DFT results

## Cu3Au-type Ir3V
HSE06 results
remark: doubtful: it includes the strain energy of another functional's geometry
formation energy: -0.6 eV/atom

## InNi2Sn2 (space group Pmmn, orthorhombic)
PBEsol results
formation energy: -0.2 eV/atom

## AgCd2GaO4 (space group Aem2, orthorhombic)
LDA results
remark: doubtful: it includes the strain energy of another functional's geometry
formation energy: -1.2 eV/atom

## BiSc2Se (space group R3m, rhombohedral)
HSE06 results
remark: doubtful: it includes the strain energy of another functional's geometry
formation energy: -1.2 eV/atom